Computed values

compound & symmetry & case & functional & isotropic surface stress f (tensile positive) [N/m] \\
\hline
CsCeSiS4 & Pnma, orthorhombic & (1 1 0) facet, S (out of 3 S) termination above Cs, 2 S (out of 3 S), Si, CeS, CeS, Si and 3 S & r2SCAN+rVV10 & -0.1 \\
Nb6Co7 mu phase & - & (01-12) facet, Nb2Co2 termination above Co & DFT-r2SCAN & 2.8 \\